Computed values

| Crystal | Case | Functional | Remark | ¹⁷O NMR quadrupolar coupling parameter C_Q [MHz] | ηQ |
|---|---|---|---|---|---|
| amorphous InGaZnO4 quenched at 270 K/ps | O atom (bonded to 1 In, 1 Ga and 1 Zn; 3.31 Å from the defect) at an O vacancy holding one H (charge -1; as H on metal; the missing O was bonded to 2 In, 1 Ga and 1 Zn; nearest metals Zn at 1.8 Å, In at 1.8 Å, Ga at 1.9 Å, In at 2.7 Å and Ga at 3.3 Å) | r2SCAN meta-GGA | such values missed their lab check; a learned potential made the glass; it may ionize in a larger cell; metals trap two of the electrons, and in HSE06 such forms are almost never as stable as charge +1; includes a lasting rearrangement of the glass | 4.73 | 0.29 |